{"formula": "Zn6AuCuIr4", "sg": "#12", "xc": "PET-OMAD-S (machine-learned potential)", "G_Hill [GPa]": 68.44, "E_Hill [GPa]": 183.4, "highest Γ-point phonon frequency of the simulation cell [cm-1]": 252.5, "ΔE_mix vs. Cmmm Ir2AuZn3 and Cmmm Ir2CuZn3 [meV atom⁻¹]": 4.535, "isotropic Poisson ratio (VRH)": 0.340, "longitudinal acoustic velocity (polycrystalline average) [km s⁻¹]": 4.400}
{"formula": "BiSb5Se9", "sg": "#157", "xc": "PET-MAD-S 1.6+D3(BJ) (machine-learned potential)", "G_Hill [GPa]": 15.90, "E_Hill [GPa]": 41.31, "highest Γ-point phonon frequency of the simulation cell [cm-1]": 207.8, "ΔE_mix vs. P-3m1 Bi2Se3 and P-3m1 Sb2Se3 [meV atom⁻¹]": -1.556, "isotropic Poisson ratio (VRH)": 0.299}
{"formula": "Ba4Sb3As", "sg": "#1", "xc": "PET-OMat-S (machine-learned potential)", "G_Hill [GPa]": 14.04, "E_Hill [GPa]": 35.86, "highest Γ-point phonon frequency of the simulation cell [cm-1]": 181.1, "ΔE_mix vs. C2/m BaSb and C2/m BaAs [meV atom⁻¹]": 14.70, "isotropic Poisson ratio (VRH)": 0.278, "longitudinal acoustic velocity (polycrystalline average) [km s⁻¹]": 2.961}
{"formula": "Pd6Ge2Sb", "sg": "#189", "xc": "PET-OMat-S (machine-learned potential)", "G_Hill [GPa]": 37.39, "E_Hill [GPa]": 102.9, "elastic constant C11 [GPa]": 208.6, "elastic constant C12 [GPa]": 134.7, "elastic constant C13 [GPa]": 125.2, "elastic constant C33 [GPa]": 130.4}
{"formula": "TiTa5Al2C4", "sg": "P-3m1", "xc": "PET-MAD-S 1.6 (machine-learned potential)", "G_Hill [GPa]": 105.5, "E_Hill [GPa]": 256.6, "elastic constant C11 [GPa]": 288.0, "elastic constant C12 [GPa]": 89.16, "elastic constant C13 [GPa]": 99.29, "elastic constant C33 [GPa]": 211.8}
{"formula": "In2Rb2SeS3", "sg": "#6", "xc": "SevenNet-l3i5 (machine-learned potential)", "G_Hill [GPa]": 16.97, "E_Hill [GPa]": 44.21, "highest Γ-point phonon frequency of the simulation cell [cm-1]": 250.4, "ΔE_mix vs. R-3m RbInS2 and R-3m RbInSe2 [meV atom⁻¹]": 7.338, "isotropic Poisson ratio (VRH)": 0.303, "longitudinal acoustic velocity (polycrystalline average) [km s⁻¹]": 3.676}
{"formula": "Sn2GeSi", "sg": "#40", "xc": "PET-OMat-S (machine-learned potential)", "G_Hill [GPa]": 26.06, "E_Hill [GPa]": 65.85, "isotropic Poisson ratio (VRH)": 0.264, "empirically estimated Vickers hardness [GPa]": 3.934, "longitudinal acoustic velocity (polycrystalline average) [km s⁻¹]": 4.092, "polycrystalline shear wave velocity [km s⁻¹]": 2.318}
{"formula": "Hg2PoTe", "sg": "#123", "xc": "PET-MAD-S 1.6 (machine-learned potential)", "G_Hill [GPa]": 17.44, "E_Hill [GPa]": 46.84, "ΔE_mix vs. Fm-3m HgPo and Fm-3m HgTe [meV atom⁻¹]": 3.518, "isotropic Poisson ratio (VRH)": 0.343, "longitudinal acoustic velocity (polycrystalline average) [km s⁻¹]": 2.644, "polycrystalline shear wave velocity [km s⁻¹]": 1.293}
{"formula": "Co7Cu3", "sg": "Amm2", "xc": "EAM (force field)", "G_Hill [GPa]": 63.42, "E_Hill [GPa]": 168.1, "highest Γ-point phonon frequency of the simulation cell [cm-1]": 307.1, "isotropic Poisson ratio (VRH)": 0.325, "longitudinal acoustic velocity (polycrystalline average) [km s⁻¹]": 5.264, "polycrystalline shear wave velocity [km s⁻¹]": 2.679}
{"formula": "Li2KAs", "sg": "#59", "xc": "PBEsol", "G_Hill [GPa]": 13.44, "E_Hill [GPa]": 33.31, "isotropic Poisson ratio (VRH)": 0.239, "longitudinal acoustic velocity (polycrystalline average) [km s⁻¹]": 4.122, "polycrystalline shear wave velocity [km s⁻¹]": 2.414, "Debye temperature from elastic constants [K]": 280.1}
{"formula": "BiAcCs2Te4", "sg": "#10", "xc": "MACE-MPA-0 (machine-learned potential)", "G_Hill [GPa]": 12.99, "E_Hill [GPa]": 32.75, "highest Γ-point phonon frequency of the simulation cell [cm-1]": 125.7, "isotropic Poisson ratio (VRH)": 0.261, "longitudinal acoustic velocity (polycrystalline average) [km s⁻¹]": 2.656, "polycrystalline shear wave velocity [km s⁻¹]": 1.512}
{"formula": "NiCu5Pt4Ir4", "sg": "#1", "xc": "PET-OMat-S (machine-learned potential)", "G_Hill [GPa]": 82.00, "E_Hill [GPa]": 218.0, "highest Γ-point phonon frequency of the simulation cell [cm-1]": 230.0, "ΔE_mix vs. C2/m Ir2Pt2Cu3 and C2/m Ir2Pt2Ni3 [meV atom⁻¹]": -0.260, "isotropic Poisson ratio (VRH)": 0.329, "longitudinal acoustic velocity (polycrystalline average) [km s⁻¹]": 4.411}
{"formula": "Hg2Cd3ZnS6", "sg": "#1", "xc": "HSE06", "G_Hill [GPa]": 20.27, "E_Hill [GPa]": 54.78, "ΔE_mix vs. Cmc21 Cd2HgS3 and Cmc21 Zn2HgS3 [meV atom⁻¹]": 4.064, "isotropic Poisson ratio (VRH)": 0.351, "longitudinal acoustic velocity (polycrystalline average) [km s⁻¹]": 3.972, "polycrystalline shear wave velocity [km s⁻¹]": 1.903}
{"formula": "Ta5WAu2", "sg": "P-4m2", "xc": "EAM (force field)", "G_Hill [GPa]": 60.47, "E_Hill [GPa]": 164.8, "highest Γ-point phonon frequency of the simulation cell [cm-1]": 210.2, "ΔE_mix vs. Pm-3n W3Au and Pm-3n Ta3Au [meV atom⁻¹]": -5.888, "isotropic Poisson ratio (VRH)": 0.362, "longitudinal acoustic velocity (polycrystalline average) [km s⁻¹]": 4.108}
{"formula": "Pt3Fe2VTi6N3", "sg": "#12", "xc": "MACE-MPA-0 (machine-learned potential)", "G_Hill [GPa]": 83.69, "E_Hill [GPa]": 220.6, "highest Γ-point phonon frequency of the simulation cell [cm-1]": 621.7, "ΔE_mix vs. P4/mmm Ti2VPtN and P4/mmm Ti2FePtN [meV atom⁻¹]": 7.567, "isotropic Poisson ratio (VRH)": 0.318, "longitudinal acoustic velocity (polycrystalline average) [km s⁻¹]": 5.792}
{"formula": "Ba6Sr2Pd", "sg": "Fm-3m", "xc": "PBEsol", "G_Hill [GPa]": 5.67, "E_Hill [GPa]": 14.51, "elastic constant C11 [GPa]": 14.40, "elastic constant C12 [GPa]": 9.26, "elastic constant C44 [GPa]": 9.56, "isotropic Poisson ratio (VRH)": 0.280}
{"formula": "YLuCu4O8", "sg": "I-4", "xc": "MACE-MPA-0 (machine-learned potential)", "G_Hill [GPa]": 56.86, "E_Hill [GPa]": 152.1, "highest Γ-point phonon frequency of the simulation cell [cm-1]": 572.0, "ΔE_mix vs. I41/a LuCu2O4 and I41/a YCu2O4 [meV atom⁻¹]": 0.905, "isotropic Poisson ratio (VRH)": 0.337, "longitudinal acoustic velocity (polycrystalline average) [km s⁻¹]": 5.756}
{"formula": "CuAu2Ag7", "sg": "#6", "xc": "EAM (force field)", "G_Hill [GPa]": 34.30, "E_Hill [GPa]": 93.41, "highest Γ-point phonon frequency of the simulation cell [cm-1]": 177.0, "isotropic Poisson ratio (VRH)": 0.362, "longitudinal acoustic velocity (polycrystalline average) [km s⁻¹]": 3.602, "polycrystalline shear wave velocity [km s⁻¹]": 1.676}
{"formula": "Hg2AuAgS2", "sg": "#2", "xc": "LDA", "remark": "doubtful: it relaxed to a cell whose proportions differ from the given one's by over 8%", "G_Hill [GPa]": 8.64, "E_Hill [GPa]": 24.40, "isotropic Poisson ratio (VRH)": 0.413, "longitudinal acoustic velocity (polycrystalline average) [km s⁻¹]": 2.377, "polycrystalline shear wave velocity [km s⁻¹]": 0.917, "Debye temperature from elastic constants [K]": 112.7}
{"formula": "La6RhSn2", "sg": "P-62m", "xc": "PET-OMat-S (machine-learned potential)", "remark": "doubtful: it relaxed to a cell whose proportions differ from the given one's by over 8%", "G_Hill [GPa]": 13.38, "E_Hill [GPa]": 36.47, "elastic constant C11 [GPa]": 65.01, "elastic constant C12 [GPa]": 30.81, "elastic constant C13 [GPa]": 40.11, "elastic constant C33 [GPa]": 47.89}
{"formula": "Au5Cu3", "sg": "#38", "xc": "EAM (force field)", "G_Hill [GPa]": 40.08, "E_Hill [GPa]": 113.2, "highest Γ-point phonon frequency of the simulation cell [cm-1]": 193.3, "mixing enthalpy (reference states: Cu and Au, both in space group P63/mmc) [meV atom⁻¹]": -88.27, "isotropic Poisson ratio (VRH)": 0.413, "longitudinal acoustic velocity (polycrystalline average) [km s⁻¹]": 4.014}
{"formula": "PtTa5", "sg": "#12", "xc": "EAM (force field)", "G_Hill [GPa]": 61.51, "E_Hill [GPa]": 166.6, "isotropic Poisson ratio (VRH)": 0.354, "longitudinal acoustic velocity (polycrystalline average) [km s⁻¹]": 3.992, "polycrystalline shear wave velocity [km s⁻¹]": 1.899, "Debye temperature from elastic constants [K]": 243.3}
{"formula": "CuAg3Bi2O8", "sg": "P-1", "xc": "SevenNet-0 (machine-learned potential)", "G_Hill [GPa]": 34.99, "E_Hill [GPa]": 94.46, "highest Γ-point phonon frequency of the simulation cell [cm-1]": 504.4, "ΔE_mix vs. I41/a Cu2BiO4 and I41/a Ag2BiO4 [meV atom⁻¹]": 12.04, "isotropic Poisson ratio (VRH)": 0.350, "longitudinal acoustic velocity (polycrystalline average) [km s⁻¹]": 4.248}
{"formula": "wolframite-type NbInO4", "xc": "PBEsol", "G_Hill [GPa]": 64.87, "E_Hill [GPa]": 173.1, "isotropic Poisson ratio (VRH)": 0.335, "longitudinal acoustic velocity (polycrystalline average) [km s⁻¹]": 6.467, "polycrystalline shear wave velocity [km s⁻¹]": 3.225, "Debye temperature from elastic constants [K]": 469.8}
{"formula": "BeCs4AsP", "sg": "#160", "xc": "PET-OMAD-S (machine-learned potential)", "G_Hill [GPa]": 6.13, "E_Hill [GPa]": 16.19, "highest Γ-point phonon frequency of the simulation cell [cm-1]": 810.4, "ΔE_mix vs. R-3m Cs4BeP2 and R-3m Cs4BeAs2 [meV atom⁻¹]": 0.276, "isotropic Poisson ratio (VRH)": 0.320, "longitudinal acoustic velocity (polycrystalline average) [km s⁻¹]": 2.452}
{"formula": "ZnLaSi", "sg": "#194", "xc": "SevenNet-l3i5 (machine-learned potential)", "G_Hill [GPa]": 30.20, "E_Hill [GPa]": 79.27, "elastic constant C11 [GPa]": 122.5, "elastic constant C12 [GPa]": 53.83, "elastic constant C13 [GPa]": 52.49, "elastic constant C33 [GPa]": 83.95}
{"formula": "AuPdZr4", "sg": "#123", "xc": "PET-OMat-S (machine-learned potential)", "G_Hill [GPa]": 39.97, "E_Hill [GPa]": 107.4, "elastic constant C11 [GPa]": 173.9, "elastic constant C12 [GPa]": 77.38, "elastic constant C13 [GPa]": 102.0, "elastic constant C33 [GPa]": 125.6}
{"formula": "Fe2HfGe", "sg": "#225", "xc": "PBEsol", "G_Hill [GPa]": 112.8, "E_Hill [GPa]": 288.5, "elastic constant C11 [GPa]": 378.0, "elastic constant C12 [GPa]": 136.5, "elastic constant C44 [GPa]": 107.8, "isotropic Poisson ratio (VRH)": 0.278}
{"formula": "SnTi3Sc2Na2O12", "sg": "#146", "xc": "MACE-MPA-0 (machine-learned potential)", "G_Hill [GPa]": 61.07, "E_Hill [GPa]": 157.6, "elastic constant C11 [GPa]": 243.2, "elastic constant C12 [GPa]": 105.0, "elastic constant C13 [GPa]": 63.43, "elastic constant C33 [GPa]": 192.7}
{"formula": "Ge4TeSe3", "sg": "#221", "xc": "rev-vdW-DF2", "G_Hill [GPa]": 44.59, "E_Hill [GPa]": 106.5, "highest Γ-point phonon frequency of the simulation cell [cm-1]": 120.6, "isotropic Poisson ratio (VRH)": 0.194, "longitudinal acoustic velocity (polycrystalline average) [km s⁻¹]": 4.503, "polycrystalline shear wave velocity [km s⁻¹]": 2.775}
{"formula": "Ir5Ta4Hf", "sg": "#123", "xc": "PET-OMat-S (machine-learned potential)", "G_Hill [GPa]": 85.79, "E_Hill [GPa]": 230.8, "elastic constant C11 [GPa]": 380.6, "elastic constant C12 [GPa]": 166.3, "elastic constant C13 [GPa]": 179.7, "elastic constant C33 [GPa]": 433.0}
{"formula": "Mo6Nb", "sg": "#148", "xc": "MACE-MPA-0 (machine-learned potential)", "G_Hill [GPa]": 105.4, "E_Hill [GPa]": 283.5, "elastic constant C11 [GPa]": 437.2, "elastic constant C12 [GPa]": 226.8, "elastic constant C13 [GPa]": 251.4, "elastic constant C33 [GPa]": 403.0}